## WOF4 + B → WOF3 + BF reaction with all species adsorbed on W(110)
harmonic transition-state theory on RPBE//rev-vdW-DF2 results
log10 k_fwd (s⁻¹ per site, unit coverages) at 200 °C: 5.0
log10 k_fwd (s⁻¹ per site, unit coverages) at 300 °C: 6.5
log10 k_fwd (s⁻¹ per site, unit coverages) at 400 °C: 7.5
base-10 logarithm of the per-site reverse rate constant in s⁻¹ at 300 °C and unit coverages: -6.1

## the reaction cyclo[CH2CH2CH2CH2CH2CH]* → cyclo[CH2CH2CH2CH2CHCH]* + H* on Si-terminated tetragonal MoSi2(112)
harmonic transition-state theory on optB88-vdW//rev-vdW-DF2 results
remark: the same calculation in rev-vdW-DF2 missed its lab check on barriers
log10(kf/s⁻¹) at 200 °C: -4.2
log10(kf/s⁻¹) at 300 °C: -1.1
log10(kf/s⁻¹) at 400 °C: 1.1
base-10 logarithm of the per-site reverse rate constant in s⁻¹ at 300 °C and unit coverages: 1.4

## elementary step Mo(NH)(CO)2* → Mo(NH)(CO)* + CO* on the Mo/N termination of β-Mo2N(001)
harmonic transition-state theory on r2SCAN+rVV10//rev-vdW-DF2 results
remark: the same calculation in rev-vdW-DF2 missed its lab check on barriers
log10(kf/s⁻¹) at 200 °C: 6.3
log10(kf/s⁻¹) at 300 °C: 7.3
log10(kf/s⁻¹) at 400 °C: 8.1
base-10 logarithm of the per-site reverse rate constant in s⁻¹ at 300 °C and unit coverages: 7.5

## MoHOCl3 + H → MoOCl3 + H2 reaction with all species adsorbed on Mo(110)
harmonic transition-state theory on optB88-vdW//rev-vdW-DF2 results
remark: the same calculation in rev-vdW-DF2 missed its lab check on barriers; only an estimate, as no saddle converged
log10 k_fwd (s⁻¹ per site, unit coverages) at 200 °C: 4.8
log10 k_fwd (s⁻¹ per site, unit coverages) at 300 °C: 6.5
log10 k_fwd (s⁻¹ per site, unit coverages) at 400 °C: 7.8
base-10 logarithm of the per-site reverse rate constant in s⁻¹ at 300 °C and unit coverages: 10.1

## reaction chain-C6* → CCCC* + C2* on Si-terminated tetragonal WSi2(112), chain-C6: a chain of bare carbon atoms
harmonic transition-state theory on optB88-vdW//rev-vdW-DF2 results
remark: the same calculation in rev-vdW-DF2 missed its lab check on barriers
log10(kf/s⁻¹) at 200 °C: -10.0
log10(kf/s⁻¹) at 300 °C: -5.7
log10(kf/s⁻¹) at 400 °C: -2.7
base-10 logarithm of the per-site reverse rate constant in s⁻¹ at 300 °C and unit coverages: 4.8

## RuO(OH) + H → RuO + H2O reaction with all species adsorbed on Ru(10-11)
harmonic transition-state theory on optB88-vdW//rev-vdW-DF2 results
remark: the same calculation in rev-vdW-DF2 missed its lab check on barriers; the saddle is only one stage's, and another may be higher; DFT didn't follow the whole path
log10 k_fwd (s⁻¹ per site, unit coverages) at 200 °C: 1.3
log10 k_fwd (s⁻¹ per site, unit coverages) at 300 °C: 3.5
log10 k_fwd (s⁻¹ per site, unit coverages) at 400 °C: 5.1
base-10 logarithm of the per-site reverse rate constant in s⁻¹ at 300 °C and unit coverages: 11.2

## reaction between surface-bound Al(CH3) and H that leaves Al and CH4 adsorbed on an Al3Ti(110) surface terminated by aluminum
harmonic transition-state theory on RPBE//rev-vdW-DF2 results
remark: a lower path, on which other bonds change too, may exist
log10 k_fwd (s⁻¹ per site, unit coverages) at 200 °C: -6.0
log10 k_fwd (s⁻¹ per site, unit coverages) at 300 °C: -2.7
log10 k_fwd (s⁻¹ per site, unit coverages) at 400 °C: -0.4
base-10 logarithm of the per-site reverse rate constant in s⁻¹ at 300 °C and unit coverages: -5.3

## reaction TaCl5* + SiH3* → TaCl4* + SiH3Cl* on the Si-terminated TaSi2(10-12) surface
harmonic transition-state theory on r2SCAN+rVV10//rev-vdW-DF2 results
remark: the same calculation in rev-vdW-DF2 missed its lab check on barriers; the barrier may be far too high, as the path may not begin at the reactant's lowest pose; further bonds break past the saddle
log10 k_fwd (s⁻¹ per site, unit coverages) at 200 °C: 1.8
log10 k_fwd (s⁻¹ per site, unit coverages) at 300 °C: 3.8
log10 k_fwd (s⁻¹ per site, unit coverages) at 400 °C: 5.2
base-10 logarithm of the per-site reverse rate constant in s⁻¹ at 300 °C and unit coverages: 3.8

## reaction Ni(CH3CH(CH2)CH3)(tmeda)Cl* → Ni(tmeda)Cl* + CH3CH(CH2)CH3* on Al/Ni-terminated NiAl(110), tmeda: tetramethylethylenediamine
harmonic transition-state theory on rev-vdW-DF2 results
remark: this method missed its lab check on barriers
log10(kf/s⁻¹) at 200 °C: 2.1
log10(kf/s⁻¹) at 300 °C: 4.0
log10(kf/s⁻¹) at 400 °C: 5.4
base-10 logarithm of the per-site reverse rate constant in s⁻¹ at 300 °C and unit coverages: -4.0

## elementary step CH3C(CH2)(CH3)N* + * → CH3C(CH3)N* + CH2* on Si-terminated Mo3Si(110)
harmonic transition-state theory on RPBE//rev-vdW-DF2 results
log10(kf/s⁻¹) at 200 °C: -1.5
log10(kf/s⁻¹) at 300 °C: 1.0
log10(kf/s⁻¹) at 400 °C: 2.8
base-10 logarithm of the per-site reverse rate constant in s⁻¹ at 300 °C and unit coverages: 1.1

## the reaction HI* → H* + I* on Ni/Si-terminated NiSi(111)
harmonic transition-state theory on rev-vdW-DF2 results
remark: this method missed its lab check on barriers; the saddle is mainly another motion than the bond's breaking
log10(kf/s⁻¹) at 200 °C: 12.2
log10(kf/s⁻¹) at 300 °C: 12.3
log10(kf/s⁻¹) at 400 °C: 12.3
base-10 logarithm of the per-site reverse rate constant in s⁻¹ at 300 °C and unit coverages: -3.1
log₁₀ of the surface reaction probability per collision from the gas phase at 300 °C: -0.1

## decomposition of adsorbed SiH3CH2CHCH2 to adsorbed CH2CHCH2 and adsorbed SiH3 on Co/Si-terminated CoSi(100)
harmonic transition-state theory on r2SCAN+rVV10//rev-vdW-DF2 results
remark: the same calculation in rev-vdW-DF2 missed its lab check on barriers; it probably has a faster way to split; the slab's lower magnetic state isn't used
log10(kf/s⁻¹) at 200 °C: 1.1
log10(kf/s⁻¹) at 300 °C: 3.3
log10(kf/s⁻¹) at 400 °C: 4.8
base-10 logarithm of the per-site reverse rate constant in s⁻¹ at 300 °C and unit coverages: 0.8
log₁₀ of the surface reaction probability per collision from the gas phase at 300 °C: 0.0